With HISS, we obtain for an oxygen interstitial in orthorhombic HfO₂ (#29) (M_tot = 0 μ_B at q = 0, M_tot = 1 μ_B at q = -1) (remark: a lower electronic state was found; one charge is never the lowest (negative U); from an extrapolated curve; such values missed their lab check) a lattice relaxation energy in charge state -1, starting from the relaxed structure of charge state 0 of 4.51 eV and a S (q = -1, from the q = 0 geometry) of 110. Calculations on the reaction HCl(g) → HCl(surface, split or whole) on HCl-modified α-MoO₃(010) (0.8 molecules/nm² adsorbed on the bare surface) (surface area of 1.29 nm² per cell) with HSE06//r2SCAN+rVV10 (remark: not checked against measurements; the slab may be too thin) yield a mean energy of reaction for building up this coverage from zero of 0.01 eV. Calculations on the aqueous cleavage of the Si-H bond of SiH2(NH2)-H (a cluster model of hydrogen-rich nitride or polysilazane) by F⁻ (3 additional explicit water molecules, 1 M etchant, associative mechanism) with ωB97M-V/C-PCM//B3LYP-D4 (remark: this method missed its lab check) yield a reactant-complex free energy at 25 °C, referenced to the free reactants of 30.0 kJ/mol, a relative Gibbs energy of TS1 (Si-F formation, 25 °C, separated reactants taken as zero) of 45.7 kJ/mol, a free-energy difference at 25 °C (first intermediate, an adduct, minus separated reactants) of 35.3 kJ/mol, a ΔG of TS2 vs. separated reactants (H transfer, 25 °C) of 45.2 kJ/mol, a Gibbs free energy of the second intermediate (adduct) relative to the separated reactants at 25 °C of 33.5 kJ/mol and a ΔG‡ for Si-O bond formation via TS3 measured from the separated reactants at 25 °C of 61.6 kJ/mol. With rev-vdW-DF2, we obtain for the band of the Ir-O stretch of O bonded to Ir and Ru (2 modes per cell) at the reacting site after the step RuO4 → RuO3* + O* on bare Ir(111) (1.0 nm² cell) (remark: such values missed their lab check in r2SCAN+rVV10; the product may have lower forms) an ω_harm (intensity-weighted mean) of 460 cm^-1. Calculations on the reaction Nb-O + HBr → Nb-Br + H-O of one molecule with one Nb-O bond in Nb₂O₅ in the amorphous state (pre-reaction complex at a representative 1.94 Å Nb–O bond, attacked Nb coordinated by 7 O, leaving O by 2 Nb at 166° to that bond) with r2SCAN+rVV10 (remark: a learned potential made the glass) yield a leaving-group distance d(Nb–O_lg) at the attacked Nb of 2.00 Å, a distance between the attacked Nb and the Br of the molecule of 2.87 Å, a distance of the transferred hydrogen atom from the molecule's bromine atom of 1.45 Å and an internuclear distance r from the migrating H to the leaving-group O of 3.38 Å. With r²SCAN, we obtain for an antimony atom occupying a silicon lattice site in hexagonal NbSi₂ (#180) (remark: not checked against measurements) a Sb impurity formation energy, referenced to bulk Sb and bulk Si of 1.51 eV. Calculations on C on O's site next to S on O's site in α-quartz SiO2 (P3221) (charge +1, spin 1/2, about C1 symmetry, nucleus: Si with 3 O at 1.58 to 1.60 Å and 1 S at 2.27 Å, 3.61 Å from the atom with the most spin) with r2SCAN on HSE06 geometries yield a Voronoi spin population of the atom of 0.050 electrons. Calculations on W on Hf's site next to interstitial O in HfZrO4 (Pc) (polar orthorhombic phase, Hf and Zr in alternate (001) planes, charge 0, at a 3-fold site of O, C1 symmetry, local vibrational mode: the highest of 2, mainly a stretch of W-O) with r²SCAN (remark: its lab check passed, but had no case like this) yield a harmonic vibrational wavenumber of 848 cm^-1 and a harmonic vibrational frequency with ¹⁸O substituted for ¹⁶O at the defect O atom of 836 cm^-1. With r²SCAN, we obtain for interstitial C near the interface of SiO2 on the polar faces of 4H-SiC (model 3) (0.6 Å into the amorphous SiO2 from interface 2, the C face, (000-1), of 4H-SiC against SiO2, bonded to 1 C + 1 O at charge +2, bonded to 1 C + 1 H + 1 O + 1 Si at charge -2) (remark: one site in one model; a metastable level in HSE06; includes a wider rearrangement of the stack; the same calculation in HSE06 missed its lab check) a +2/+1 trap level above the valence band edge of 4H-SiC of 0.53 eV and a +1/0 trap level above the valence band edge of 4H-SiC of 0.06 eV. Calculations on the reaction GaCl3(g) → GaCl2* + Cl* (dissociative adsorption; GaCl2 goes to the In adatom and Cl to the N rest atom) at an adatom and the nearest rest atom (bare In and bare N) on clean In-adatom InN(0001̄)-(2×2) surface (A = 1.30 nm² per surface cell) with r2SCAN+rVV10 yield a TS distance between the Ga and In atoms that become bonded of 2.62 Å, a TS distance between the Cl and N atoms that become bonded of 2.19 Å, a TS bond length of the Ga–Cl bond that is cleaved of 2.43 Å and a lower bound on ν‡ (imaginary mode, absolute value) of 552 cm^-1. With rev-vdW-DF2, we obtain for a bilayer of GaSe-type GaInS2 (S-Ga-In-S from the bottom) on PtSe2 in AbC CbbC stacking (stacking listed bottom to top, anions in uppercase, layers strained to a common in-plane lattice constant) (remark: not checked against measurements) an electrostatic potential difference (vacuum above minus vacuum below) of -280.0 mV. With r2SCAN+rVV10, we obtain for a neutral Ga atom on Si's site in clean Si(001)-2×1, strained by +3.0% in its plane (2.51 nm² cell) (remark: this method missed its lab check; a bare dimer is flat rather than buckled in some state; a structure isn't fully relaxed; includes a rearrangement of the surface; on this stretched face a flat dimer may be lower; the reference has a trapped carrier, so it depends on that one's depth) an energy of the atom in the third layer under a dimer row relative to the ninth layer of -0.62 eV and a segregation energy from the ninth to the fourth atomic layer (under a dimer row), negative if favourable of -1.05 eV.